Simulation summary

When the (001) ScZrGe surface (P4/nmm) (7.5 Å slab) is calculated with HISS, the calculated band gap is 0.00 eV.

When As substituting for Te (site 1 of 3) in Cd2Hg2STe3 (Pmm2) (1 in 12) is calculated with HSE (remark: doubtful: it includes the strain energy of another functional's geometry), the substitution energy is 1.53 eV.

We ran optPBE-vdW on Zn incorporated on the Mo sublattice in A15 Mo3Ge (Pm-3n) (1/24 substitution) and found that its substitution energy is 1.51 eV.

When TaNb7Ru (Imm2) is calculated with r²SCAN, the formation energy is -0.13 eV/atom.